First-principles data

1. gaseous RhH(chd)⁻, doublet, anion of: (1,3-cyclohexadiene)hydridorhodium: ωB97X-D3(BJ) Rh(center)–H(ligand) distance 1.682 angstrom, shortest distance from the central rhodium atom to a ligand carbon atom 2.150 angstrom, center-to-ligand d_max(Rh–C) 2.156 angstrom, H-Rh-chd angle 146 degrees
2. gaseous RhH, name: rhodium monohydride: ωB97X-D3(BJ) distance between Rh and H 1.564 angstrom
3. gaseous RhH(OAc)2⁻, doublet, anion of: bis(acetato)hydridorhodium: ωB97X-D3(BJ) Rh(center)–H(ligand) distance 1.539 angstrom, shortest distance from the central rhodium atom to a ligand oxygen atom 2.073 angstrom, center-to-ligand d_max(Rh–O) 2.714 angstrom, smallest hydrogen–rhodium–oxygen angle 88 °, widest H–Rh–O angle 157 °, smallest angle subtended at rhodium by two bonded oxygen atoms 54 °
4. gas-phase reaction RhH(CO)₄ + CH₃OH → Rh(CH₃O)(CO)₄ + H₂: ωB97X-D3(BJ) internuclear separation of the reacting Rh–H bond in the first reactant 1.58 angstrom, first-reactant Mayer bond order for the Rh–H bond that undergoes reaction 0.78, Hirshfeld charge of Rh in the first reactant 0.16 e, internuclear distance of the reacting H–O bond in the second reactant 0.96 angstrom, Mayer bond order (MBO) of the reactive H–O bond in the second reactant 0.98